orthorhombic B2NP in Pmc2_1
functional: r2SCAN
lattice parameter a: 2.885 Å
b: 5.031 Å
unit-cell parameter c: 4.784 Å
ρ: 3.186 g/cm3
average distance from each atom to its closest neighbor: 1.698 Å
min. P–1NN distance: 1.897 Å